1. Zn2CdMgTeSe3 (space group Cm), applied [010]–[001] shear of +2.25%: PBEsol+D3(BJ) calculated min. direct gap 1.067 eV